DFT results

Sn3Cd3STe5 (Cm) (lattice parameters set to Sn3Ge3STe5 values) was studied in PBEsol, where its ⟨dNN⟩ equals 2.917 angstrom and its average nearest-neighbor distance at the 6-coordinate Cd site equals 2.992 angstrom.
NiPbH6 (R-3m) ((10-10) biaxial strain, ε∥ = +2.4%, ε⊥ = 0) was studied in HSE06, where its ⟨dNN⟩ equals 1.631 angstrom, its shortest bond length from Ni to its first coordination sphere equals 1.491 angstrom and its longest Ni–neighbour distance in the first coordination sphere equals 1.492 angstrom.